Task: estimate the DFT-r2SCAN result for the (100) surface of ScAlO3 perovskite [Pnma].
Answer: surface energy 1.8 J/m^2

Q: What does DFT-r2SCAN give for the (131) surface plane of Ti₆C₅ [#12]?
A: The surface energy is 2.0 J/m^2.

Task: estimate the r²SCAN+rVV10 result for the (010) surface plane of C₂F₆ [#12].
Answer: surface energy 0.1 J/m^2

Q: What does r²SCAN+rVV10 give for the (001) surface plane of In₂HfS₃ [#11]?
A: The surface energy is 0.3 J/m^2.

Task: estimate the DFT-r2SCAN result for the (110) surface of Ba2AlGe2 [Ibam].
Answer: surface energy 0.5 J/m^2

Task: estimate the DFT-r2SCAN result for the (130) surface of Sr2Cu5Al5 [Cmmm].
Answer: surface energy 1.2 J/m^2

Task: estimate the DFT-r2SCAN result for the (0001) surface plane of Sc₂ZnN [#194].
Answer: surface energy 1.4 J/m^2

Task: estimate the r²SCAN+rVV10 result for the (114) surface plane of BeCdSn₂As₄ [#121] (remark: may be polar).
Answer: surface energy 0.9 J/m^2

Task: estimate the DFT-r2SCAN result for the (101) surface plane of Li₂Zn₃Ti₆O₁₆ [#4].
Answer: surface energy 1.0 J/m^2

Q: What does DFT-r2SCAN give for the (111) surface plane of L12 YTl₃?
A: The surface energy is 0.6 J/m^2.

Q: What does r²SCAN+rVV10 give for the (010) surface plane of TlSeS [#5] (remark: perhaps lowered by a distortion)?
A: The surface energy is 0.3 J/m^2.

Task: estimate the r²SCAN+rVV10 result for the (010) surface of Hg8In [C2/m].
Answer: surface energy 0.5 J/m^2

Task: estimate the r²SCAN+U result for the (310) surface of NiV2O6 [C2/c].
Answer: surface energy 0.6 J/m^2

Task: estimate the r²SCAN+rVV10 result for the (110) surface plane of A15 Zr₃Au.
Answer: surface energy 2.2 J/m^2

Task: estimate the r²SCAN+rVV10 result for the (010) surface plane of Ba₃ThTe₇ [#44].
Answer: surface energy 0.4 J/m^2

Task: estimate the DFT-r2SCAN result for the (110) surface plane of BeAl₂S₄ [#121].
Answer: surface energy 0.8 J/m^2

Q: What does DFT-r2SCAN give for the (100) surface of Ag3AsSe4 [Pmn21] (remark: may be polar)?
A: The surface energy is 0.3 J/m^2.

Task: estimate the DFT-r2SCAN result for the (110) surface plane of NaCl-type SnSb.
Answer: surface energy 0.5 J/m^2

Task: estimate the DFT-r2SCAN result for the (211) surface of Co2VAl [Fm-3m].
Answer: surface energy 3.0 J/m^2

Task: estimate the DFT-r2SCAN result for the (20-1) surface of Sc8RuAg2 [C2/m].
Answer: surface energy 1.3 J/m^2

Q: What does DFT-r2SCAN give for the (211) surface plane of CsCl-type TlI?
A: The surface energy is 0.1 J/m^2.

Q: What does DFT-r2SCAN give for the (010) surface plane of CaNiIn₃ [#62] (nonmagnetic calculation)?
A: The surface energy is 0.9 J/m^2.

Q: What does DFT-r2SCAN give for the (021) surface plane of HgCrO₄ [#63] (nonmagnetic calculation)?
A: The surface energy is 0.3 J/m^2.

Q: What does DFT-r2SCAN give for the (103) surface of LaTi2N2 [Immm]?
A: The surface energy is 1.1 J/m^2.